{"formula": "cubic Na₃SrYSe₄", "sg": "P-43m, no. 215", "xc": "PBE", "CBM effective mass [mₑ]": 0.35}
{"formula": "SnSi3C2Ge2", "sg": "Pmm2", "case": "+1.2% biaxial strain in the (100) plane", "xc": "PET-MAD-S 1.6 (machine-learned potential)", "remark": "doubtful: it relaxed to a cell whose proportions differ from the given one's by over 8%", "energy relative to the unstrained structure [meV/atom]": 2.610, "⟨σ_∥⟩ (tension positive) [GPa]": 2.258}
{"formula": "trigonal ordered In₀.₇₅Ga₀.₂₅Te₀.₅Se₀.₅", "sg": "P3m1, no. 156", "case": "+1% [1-100] uniaxial strain", "xc": "r2SCAN+D3(BJ)", "directionally averaged hole effective mass (harmonic mean) [mₑ]": 0.181, "energy relative to the unstrained structure [meV/atom]": 0.556, "uniaxial normal stress (compression negative) [GPa]": 0.593}
{"formula": "ordered GaSe₀.₅S₀.₅", "case": "two-dimensional (2D) nanosheet, +1.5% equibiaxial in-plane strain", "xc": "PBEsol", "frequency of the lowest Γ-point optical mode (negative values denote imaginary frequencies) [cm-1]": 60.44}